DFT results

Ge$_{2}$Sc$_{2}$Te$_{5}$ [P$\bar{3}$m1, No. 164] by rVV10 => C$_{13}$ 20.48 GPa, C$_{33}$ 54.94 GPa, C$_{44}$ 16.94 GPa
YAlN$_{2}$ [R$\bar{3}$m, No. 166] by DFT (LDA) => C$_{13}$ 100.6 GPa, C$_{33}$ 439.2 GPa, C$_{44}$ 111.9 GPa, polycrystalline Poisson's ratio ν (Hill average) 0.283, polycrystalline longitudinal sound velocity 7.944 km/s, polycrystalline transverse sound velocity 4.372 km/s
CaZn$_{3}$O$_{4}$ [P3m1, No. 156] by DFT-PBEsol => C$_{13}$ 91.07 GPa, C$_{33}$ 184.0 GPa, C$_{44}$ 6.57 GPa, polycrystalline Poisson's ratio ν (Hill average) 0.424
PbZnTe2 [R-3m] by DFT (LDA) => C$_{13}$ 50.17 GPa, C$_{33}$ 99.02 GPa, C$_{44}$ 34.17 GPa, polycrystalline Poisson's ratio ν (Hill average) 0.322, polycrystalline longitudinal sound velocity 3.455 km/s, polycrystalline transverse sound velocity 1.772 km/s
TiInN2 [P4/mmm] by DFT-r2SCAN => C$_{13}$ 157.6 GPa, C$_{33}$ 294.7 GPa, C$_{44}$ 112.0 GPa, polycrystalline Poisson's ratio ν (Hill average) 0.281, polycrystalline longitudinal sound velocity 7.285 km/s, polycrystalline transverse sound velocity 4.023 km/s
CdBe$_{4}$S$_{3}$Se$_{2}$ [R3m, No. 160] by DFT-PBEsol => C$_{13}$ 41.93 GPa, C$_{33}$ 183.5 GPa, C$_{44}$ 35.50 GPa, polycrystalline Poisson's ratio ν (Hill average) 0.268, polycrystalline longitudinal sound velocity 5.904 km/s, polycrystalline transverse sound velocity 3.323 km/s
TaSiC$_{2}$ [R3m, No. 160], in the unit cell of TiSiC$_{2}$ by DFT-r2SCAN => C$_{13}$ 151.5 GPa, C$_{33}$ 457.4 GPa, C$_{44}$ 63.76 GPa, polycrystalline Poisson's ratio ν (Hill average) 0.316, polycrystalline longitudinal sound velocity 6.904 km/s, polycrystalline transverse sound velocity 3.584 km/s
Li$_{3}$BiSe$_{3}$ [R3c, No. 161] by DFT-PBEsol => C$_{13}$ 10.51 GPa, C$_{33}$ 36.62 GPa, C$_{44}$ 14.20 GPa